First-principles data

## lithium iron phosphate (space group Fdd2, #43), no spin
PBE results
remark: doubtful
c-axis lattice parameter: 9.395 Å

## tetragonal lead titanate (space group P4mm, #99), +2.4% biaxial strain in the (001) plane
PBEsol results
remark: doubtful
c-axis lattice parameter: 4.002 Å
density: 7.987 g/cm³
longest Pb bond length in the first coordination shell: 2.831 Å
strain perpendicular to the (001) plane: -4.538 %
measured: unstrained PbTiO3 (P4mm): density = 7.9 g/cm³ (single crystal); unstrained PbTiO3 (tetragonal perovskite type, P4mm): a = 3.896, c = 4.136 Å